Relaxed structures from a DFT study of SiHI2 adsorbed on Si-terminated NbSi2(10-12) precovered with 3.9 N(CH3)2 per nm²

They can include metastable forms and reference structures, such as a clean host or a free molecule. Learned potentials proposed many of the starting structures, and made any amorphous part.

A slab (C12H37I2N6Nb27Si61), relaxed in rev-vdW-DF2 with the first 45 atoms held:
145
Lattice="14.3393 0 0 -4.658 10.7008 0 0 0 25" pbc="T T F"
Si 10.837 1.617 6
Si 6.56 2.243 6.037
Si -0.275 5.184 6
Si 9.787 5.81 6.037
Si 2.952 8.751 6
Si -1.325 9.377 6.037
Si 13.782 0.504 6.487
Si 2.67 4.071 6.487
Si 5.897 7.638 6.487
Nb 8.364 0.541 6.881
Si 4.105 1.081 6.863
Nb 11.592 4.108 6.881
Si 7.332 4.648 6.863
Nb 0.479 7.674 6.881
Si 10.559 8.215 6.863
Nb 0.284 2.986 7.313
Nb 3.511 6.553 7.313
Nb 6.738 10.12 7.313
Nb 1.702 0.082 7.744
Nb 4.929 3.648 7.744
Nb 8.156 7.215 7.744
Si 9.119 3.031 7.763
Si -1.993 6.598 7.763
Si 1.234 10.165 7.763
Si 12.238 1.901 8.138
Si 1.126 5.468 8.138
Si 4.353 9.035 8.138
Si 6.803 2.023 8.588
Si 2.526 2.649 8.626
Si 10.03 5.59 8.588
Si 5.753 6.216 8.626
Si -1.082 9.157 8.588
Si 8.981 9.783 8.626
Si 9.748 0.911 9.076
Si -1.364 4.478 9.076
Si 1.863 8.045 9.076
Nb 4.331 0.947 9.47
Si 0.071 1.487 9.451
Nb 7.558 4.514 9.47
Si 3.298 5.054 9.451
Nb 10.785 8.081 9.47
Si 6.525 8.621 9.451
Nb 10.589 3.393 9.901
Nb -0.523 6.96 9.901
Nb 2.704 10.526 9.901
Nb 12.004 0.488 10.283
Nb 0.904 4.06 10.287
Si 8.308 7.007 10.339
Nb 4.112 7.624 10.278
Si -2.803 10.557 10.332
Si 5.111 3.446 10.354
Si 8.198 2.31 10.732
Si 11.431 5.869 10.684
Si 0.323 9.445 10.707
Si 12.857 3.073 11.15
Si 5.927 5.974 11.224
Si 1.707 6.612 11.159
Si 9.162 9.554 11.226
Si 4.964 10.194 11.184
Si 2.693 2.414 11.272
Si 8.896 4.938 11.743
Si -2.143 8.448 11.709
Si 5.687 1.363 11.802
Nb 0.274 1.393 12.035
Nb 3.502 4.95 12.023
Nb 6.744 8.489 11.995
Si 10.524 1.776 12.143
Si -0.687 5.429 12.148
Si 2.619 8.902 12.126
Nb 3.36 0.195 12.446
Nb 6.563 3.799 12.547
Nb 9.811 7.349 12.475
Nb 11.201 4.378 12.748
Si 12.298 0.176 12.901
Nb 8 0.798 12.869
Si 1.106 3.943 12.893
Si 4.398 7.337 12.868
Nb 0.112 7.922 12.875
Si -3.694 9.82 13.134
Si 4.136 2.745 13.221
Si 7.515 6.358 13.315
Si 9.031 3.128 13.416
Si 1.107 10.214 13.425
Si -2.26 6.723 13.5
Si 12.805 2.566 13.776
Si 2.026 6.391 13.807
Si 4.887 9.576 13.812
N 3.504 1.547 14.481
H 1.426 2.042 14.54
N 8.8 6.85 14.602
H 7.918 8.777 14.813
N -1.173 7.272 14.852
H 9.696 4.966 15.047
H 5.479 1.076 15.135
H -0.555 5.248 15.122
H -1.918 9.241 15.091
C 2.241 1.748 15.208
Si 8.069 1.471 15.353
C 8.558 8.084 15.375
H 14.062 0.505 15.46
C 4.455 1.123 15.526
N 12.853 2.227 15.499
H 3.341 4.449 15.49
C 9.469 5.926 15.533
N 2.349 6.295 15.526
H 4.563 7.176 15.467
N 5.324 9.142 15.454
I 6.556 3.826 15.579
H 9.523 8.582 15.572
H 1.97 0.793 15.686
C -0.858 6.116 15.724
C -1.588 8.395 15.711
H 10.744 0.37 15.825
H 1.472 8.182 15.849
H 4.175 0.134 15.913
H 11.528 3.81 15.895
H 10.415 6.377 15.878
H 6.286 7.267 15.876
H 2.355 2.512 15.997
C 5.317 7.788 15.977
H 9.2 2.145 16.087
C 13.623 1.207 16.183
C 2.964 5.183 16.217
H -1.75 5.846 16.315
H 8.09 7.842 16.345
H -0.738 8.715 16.335
C 5.97 10.101 16.334
H 4.459 1.838 16.366
C 12.1 3.045 16.437
H 8.831 5.734 16.414
H -0.053 6.371 16.419
C 2.044 7.42 16.398
H -2.416 8.096 16.383
H 6.977 9.753 16.621
H 0.095 1.656 16.788
H 3.817 5.51 16.84
H 2.957 7.906 16.775
H 12.982 0.637 16.877
H 2.239 4.679 16.89
H 11.384 2.427 17.012
H 5.066 7.809 17.053
H 12.773 3.542 17.163
H 1.463 7.104 17.287
H 5.388 10.256 17.26
I 7.178 0.3 17.518

A slab (C12H37I2N6Nb27Si61), relaxed in rev-vdW-DF2 with the first 45 atoms held:
145
Lattice="14.3393 0 0 -4.658 10.7008 0 0 0 25" pbc="T T F"
Si 10.837 1.617 6
Si 6.56 2.243 6.037
Si -0.275 5.184 6
Si 9.787 5.81 6.037
Si 2.952 8.751 6
Si -1.325 9.377 6.037
Si 13.782 0.504 6.487
Si 2.67 4.071 6.487
Si 5.897 7.638 6.487
Nb 8.364 0.541 6.881
Si 4.105 1.081 6.863
Nb 11.592 4.108 6.881
Si 7.332 4.648 6.863
Nb 0.479 7.674 6.881
Si 10.559 8.215 6.863
Nb 0.284 2.986 7.313
Nb 3.511 6.553 7.313
Nb 6.738 10.12 7.313
Nb 1.702 0.082 7.744
Nb 4.929 3.648 7.744
Nb 8.156 7.215 7.744
Si 9.119 3.031 7.763
Si -1.993 6.598 7.763
Si 1.234 10.165 7.763
Si 12.238 1.901 8.138
Si 1.126 5.468 8.138
Si 4.353 9.035 8.138
Si 6.803 2.023 8.588
Si 2.526 2.649 8.626
Si 10.03 5.59 8.588
Si 5.753 6.216 8.626
Si -1.082 9.157 8.588
Si 8.981 9.783 8.626
Si 9.748 0.911 9.076
Si -1.364 4.478 9.076
Si 1.863 8.045 9.076
Nb 4.331 0.947 9.47
Si 0.071 1.487 9.451
Nb 7.558 4.514 9.47
Si 3.298 5.054 9.451
Nb 10.785 8.081 9.47
Si 6.525 8.621 9.451
Nb 10.589 3.393 9.901
Nb -0.523 6.96 9.901
Nb 2.704 10.526 9.901
Nb 11.997 0.498 10.29
Si 5.062 3.447 10.296
Nb 0.884 4.069 10.297
Si 8.302 7.002 10.341
Nb 4.119 7.619 10.342
Si -2.802 10.557 10.295
Si 8.232 2.292 10.691
Si 11.467 5.833 10.703
Si 0.344 9.417 10.713
Si 6.039 6.021 11.122
Si 9.175 9.603 11.149
Si 12.828 3.054 11.181
Si 1.724 6.62 11.197
Si 4.968 10.173 11.182
Si 2.692 2.481 11.296
Si 5.731 1.308 11.716
Si 8.939 4.946 11.736
Si -2.107 8.44 11.693
Nb 0.301 1.387 12.033
Nb 3.582 4.978 12.033
Nb 6.783 8.478 12.073
Si 10.448 1.843 12.212
Si -0.703 5.454 12.213
Si 2.474 9.009 12.163
Nb 3.322 0.219 12.339
Nb 6.532 3.75 12.328
Nb 9.842 7.416 12.367
Nb 7.972 0.771 12.829
Si 12.231 0.293 12.891
Si 1.126 3.867 12.892
Nb 11.216 4.399 12.867
Nb 0.096 7.947 12.876
Si 4.337 7.482 13.005
Si -3.652 9.816 13.052
Si 4.195 2.679 13.258
Si 8.8 3.145 13.41
H 8.388 8.354 13.377
Si 6.338 6.026 13.503
Si -2.307 6.803 13.566
Si 0.915 10.368 13.553
Si 12.993 2.649 13.845
Si 1.808 6.106 13.817
Si 5.071 9.739 13.8
Si 8.392 6.877 14.343
N 6.757 0.258 14.833
N -1.256 7.535 14.861
H 2.654 1.075 15.029
N 4.016 2.675 14.999
H -2.037 9.508 14.951
H 0.026 0.419 15.113
H 6.462 2.325 15.085
H 2.502 8.906 15.124
H -0.619 5.572 15.322
H 10.474 1.092 15.503
N 13.323 2.213 15.518
H 1.209 3.738 15.497
I 9.811 4.243 15.529
N 2.113 5.651 15.514
N 5.483 9.708 15.511
C -1.68 8.721 15.626
C 6.709 1.452 15.684
C 3.354 1.593 15.707
H 5.673 3.882 15.662
H 4.099 4.687 15.662
C 2.365 9.814 15.721
C 4.599 3.727 15.843
C -0.87 6.505 15.84
H 3.257 7.351 15.897
H 5.45 7.627 15.857
C -0.302 1.03 15.964
H 4.058 0.836 16.107
H 7.706 1.611 16.127
C 10.403 0.252 16.209
C 1.562 4.505 16.204
H -0.812 9.115 16.183
H -2.486 8.464 16.335
H 3.267 10.009 16.312
H 12.498 3.966 16.351
C 2.677 6.605 16.444
H 0.001 6.851 16.415
C 5.423 8.578 16.411
H 1.513 9.66 16.412
H 5.983 1.331 16.509
H -1.706 6.315 16.54
H 13.4 0.397 16.607
H 0.59 1.31 16.557
H 2.763 1.978 16.554
C 12.871 2.986 16.662
I 8.882 7.856 16.69
H 11.353 0.18 16.767
H 9.609 0.491 16.95
H 4.489 3.451 16.903
H 2.321 4.056 16.868
H 0.712 4.79 16.852
H 4.506 8.592 17.035
H 3.363 6.097 17.149
H 1.914 7.128 17.058
H 6.278 8.592 17.102
H 12.065 2.463 17.213
H -0.635 3.139 17.373

A slab (C12H37I2N6Nb27Si61), relaxed in rev-vdW-DF2 with the first 45 atoms held:
145
Lattice="14.3393 0 0 -4.658 10.7008 0 0 0 25" pbc="T T F"
Si 10.837 1.617 6
Si 6.56 2.243 6.037
Si -0.275 5.184 6
Si 9.787 5.81 6.037
Si 2.952 8.751 6
Si -1.325 9.377 6.037
Si 13.782 0.504 6.487
Si 2.67 4.071 6.487
Si 5.897 7.638 6.487
Nb 8.364 0.541 6.881
Si 4.105 1.081 6.863
Nb 11.592 4.108 6.881
Si 7.332 4.648 6.863
Nb 0.479 7.674 6.881
Si 10.559 8.215 6.863
Nb 0.284 2.986 7.313
Nb 3.511 6.553 7.313
Nb 6.738 10.12 7.313
Nb 1.702 0.082 7.744
Nb 4.929 3.648 7.744
Nb 8.156 7.215 7.744
Si 9.119 3.031 7.763
Si -1.993 6.598 7.763
Si 1.234 10.165 7.763
Si 12.238 1.901 8.138
Si 1.126 5.468 8.138
Si 4.353 9.035 8.138
Si 6.803 2.023 8.588
Si 2.526 2.649 8.626
Si 10.03 5.59 8.588
Si 5.753 6.216 8.626
Si -1.082 9.157 8.588
Si 8.981 9.783 8.626
Si 9.748 0.911 9.076
Si -1.364 4.478 9.076
Si 1.863 8.045 9.076
Nb 4.331 0.947 9.47
Si 0.071 1.487 9.451
Nb 7.558 4.514 9.47
Si 3.298 5.054 9.451
Nb 10.785 8.081 9.47
Si 6.525 8.621 9.451
Nb 10.589 3.393 9.901
Nb -0.523 6.96 9.901
Nb 2.704 10.526 9.901
Nb 12.007 0.507 10.286
Si 5.064 3.449 10.307
Nb 0.891 4.072 10.307
Si 8.31 7.008 10.332
Nb 4.122 7.622 10.296
Si -2.802 10.556 10.297
Si 8.22 2.294 10.695
Si 11.461 5.832 10.711
Si 0.34 9.406 10.71
Si 9.18 9.584 11.139
Si 4.956 10.176 11.145
Si 12.844 3.079 11.18
Si 5.969 6.007 11.188
Si 1.713 6.61 11.198
Si 2.684 2.47 11.321
Si 8.921 4.946 11.745
Si -2.119 8.421 11.699
Si 5.713 1.303 11.751
Nb 0.292 1.383 12.021
Nb 3.561 4.97 11.996
Nb 6.786 8.5 12.079
Si 10.471 1.826 12.183
Si -0.675 5.434 12.214
Si 2.495 9.005 12.154
Nb 3.334 0.188 12.343
Nb 6.555 3.761 12.351
Nb 9.769 7.4 12.463
Nb 7.973 0.768 12.842
Si 12.254 0.333 12.876
Nb 11.207 4.384 12.866
Si 4.362 7.577 12.882
Nb 0.116 7.939 12.883
Si 1.194 3.959 12.956
Si -3.666 9.843 13.034
Si 4.194 2.716 13.251
H 8.352 8.411 13.341
Si 8.831 3.105 13.384
Si 7.155 6.12 13.367
Si -2.289 6.778 13.526
Si 0.942 10.324 13.572
Si 13.035 2.651 13.834
Si 5.29 10.032 13.758
Si 2.304 6.615 13.926
Si 9.015 6.695 14.813
N -1.283 7.564 14.826
N 6.775 0.207 14.861
H 2.494 1.068 14.899
H -2.098 9.529 14.866
N 3.918 2.62 14.97
H 6.351 2.26 15.139
H 13.922 0.178 15.199
H 4.98 6.764 15.177
H 2.643 8.868 15.161
H 5.132 4.295 15.355
H -0.478 5.685 15.35
N 13.335 2.186 15.512
H 6.635 8.158 15.482
N 5.628 9.999 15.471
C 2.934 1.782 15.612
I 9.982 4.24 15.577
N 2.939 6.377 15.578
C -1.731 8.762 15.56
C 6.541 1.367 15.733
C 2.438 9.768 15.749
H 9.406 1.181 15.751
C -0.907 6.568 15.84
C 4.433 3.625 15.877
C 13.88 0.931 15.998
H 2.102 2.402 16.006
C 4.258 6.809 16.008
C 6.596 9.099 16.049
H -0.871 9.188 16.106
H 7.61 9.532 16.052
C 10.144 0.526 16.236
H -1.522 4.09 16.237
H 11.096 1.087 16.293
H 7.437 1.541 16.35
H 3.606 4.223 16.279
H -2.532 8.513 16.276
H 0.559 1.056 16.407
H 5.69 1.176 16.413
H 1.27 5.419 16.447
H -1.789 6.271 16.44
H 4.255 7.844 16.394
H 1.584 9.563 16.424
H 3.321 10.003 16.355
H 3.364 1.217 16.465
H -0.17 7.014 16.517
C -1.06 3.162 16.585
H 4.964 3.16 16.73
C 2.111 6.06 16.729
H 13.253 0.535 16.819
H 4.64 6.152 16.81
H -0.046 3.397 16.972
H 6.337 8.855 17.097
H 1.722 6.967 17.237
H 9.808 0.312 17.27
I 9.247 7.43 17.304
H 12.685 2.778 17.438
H 2.706 5.515 17.483

A slab (C12H36N6Nb27Si60), relaxed in rev-vdW-DF2 with the first 45 atoms held:
141
Lattice="14.3393 0 0 -4.658 10.7008 0 0 0 25" pbc="T T F"
Si 10.837 1.617 6
Si 6.56 2.243 6.037
Si -0.275 5.184 6
Si 9.787 5.81 6.037
Si 2.952 8.751 6
Si -1.325 9.377 6.037
Si 13.782 0.504 6.487
Si 2.67 4.071 6.487
Si 5.897 7.638 6.487
Nb 8.364 0.541 6.881
Si 4.105 1.081 6.863
Nb 11.592 4.108 6.881
Si 7.332 4.648 6.863
Nb 0.479 7.674 6.881
Si 10.559 8.215 6.863
Nb 0.284 2.986 7.313
Nb 3.511 6.553 7.313
Nb 6.738 10.12 7.313
Nb 1.702 0.082 7.744
Nb 4.929 3.648 7.744
Nb 8.156 7.215 7.744
Si 9.119 3.031 7.763
Si -1.993 6.598 7.763
Si 1.234 10.165 7.763
Si 12.238 1.901 8.138
Si 1.126 5.468 8.138
Si 4.353 9.035 8.138
Si 6.803 2.023 8.588
Si 2.526 2.649 8.626
Si 10.03 5.59 8.588
Si 5.753 6.216 8.626
Si -1.082 9.157 8.588
Si 8.981 9.783 8.626
Si 9.748 0.911 9.076
Si -1.364 4.478 9.076
Si 1.863 8.045 9.076
Nb 4.331 0.947 9.47
Si 0.071 1.487 9.451
Nb 7.558 4.514 9.47
Si 3.298 5.054 9.451
Nb 10.785 8.081 9.47
Si 6.525 8.621 9.451
Nb 10.589 3.393 9.901
Nb -0.523 6.96 9.901
Nb 2.704 10.526 9.901
Nb 11.999 0.5 10.295
Si 5.088 3.459 10.319
Nb 0.895 4.073 10.302
Si 8.305 6.986 10.312
Nb 4.12 7.625 10.313
Si -2.807 10.56 10.306
Si 8.215 2.299 10.712
Si 11.45 5.863 10.705
Si 0.337 9.422 10.713
Si 12.843 3.061 11.17
Si 1.72 6.636 11.192
Si 9.157 9.57 11.21
Si 4.953 10.192 11.179
Si 2.703 2.475 11.319
Si 5.955 6.019 11.27
Si 5.746 1.327 11.748
Si 8.947 4.897 11.703
Si -2.157 8.459 11.716
Nb 0.304 1.391 12.04
Nb 3.55 4.968 11.996
Nb 6.781 8.506 12.011
Si 10.444 1.841 12.215
Si -0.696 5.455 12.218
Si 2.508 9.003 12.158
Nb 3.321 0.217 12.359
Nb 6.598 3.779 12.369
Nb 9.776 7.355 12.403
Nb 11.203 4.396 12.803
Si 12.266 0.262 12.9
Nb 8.009 0.79 12.884
Si 1.128 3.871 12.907
Si 4.333 7.465 12.936
Nb 0.09 7.957 12.866
Si -3.753 9.802 13.138
Si 7.451 6.192 13.194
Si 4.222 2.733 13.292
Si 8.921 3.26 13.563
Si -2.32 6.79 13.55
Si 0.922 10.356 13.56
Si 12.904 2.644 13.789
Si 1.863 6.11 13.822
Si 5.181 9.782 13.77
N 6.801 0.174 14.842
N -1.255 7.549 14.835
N 4.064 2.734 15.041
H -2.031 9.525 14.95
H 2.685 1.153 15.146
H 6.496 2.236 15.13
H 2.442 8.799 15.082
H 5.022 4.6 15.222
H 0.316 0.946 15.33
H -0.593 5.591 15.283
H 6.115 7.518 15.416
N 13.152 2.403 15.507
N 2.221 5.698 15.524
N 5.608 9.563 15.462
H 1.111 3.904 15.551
C -1.714 8.711 15.613
C 6.762 1.354 15.711
C 2.407 9.704 15.698
H 9.956 0.921 15.791
C 3.412 1.674 15.79
C -0.833 6.526 15.803
H 3.614 7.246 15.84
C 4.705 3.759 15.857
H 11.688 3.839 15.979
C 6.317 8.422 16.008
H 7.417 8.579 16.013
C -0.264 1.462 16.108
H 7.762 1.515 16.147
H 4.117 0.916 16.183
C 1.554 4.634 16.247
H -0.877 9.079 16.232
H 3.366 9.814 16.222
C 10.447 0.057 16.267
H 0.054 6.884 16.346
H -2.559 8.438 16.274
H 11.521 0.303 16.375
H 5.592 3.389 16.398
C 2.921 6.61 16.409
H 1.592 9.593 16.44
H 6.048 1.21 16.543
C 12.377 3.145 16.486
H -1.644 6.324 16.529
H 4.014 4.136 16.62
H 13.544 0.694 16.706
H 2.862 2.088 16.653
H 0.44 1.977 16.79
H 2.26 4.102 16.906
H 0.748 5.003 16.91
H 2.237 7.265 16.989
H 11.774 2.466 17.12
H 3.519 6.044 17.146
H 5.994 8.235 17.051
H -1.303 3.727 17.16
H 5.37 10.622 17.284
